{"formula": "cubic SbAl3As4", "sg": "P-43m", "xc": "GFN1-xTB (tight binding)", "remark": "without LO-TO splitting", "highest phonon wavenumber at q = 0 (without LO–TO splitting) [cm-1]": 322}
{"formula": "trigonal Zn2SSe", "sg": "P3m1", "case": "-1% biaxial strain in the (0001) plane", "xc": "PBE+D3(BJ)", "ΔE vs. the undeformed cell [meV atom⁻¹]": 2.183, "avg. in-plane stress (+ = tension) [GPa]": -1.439}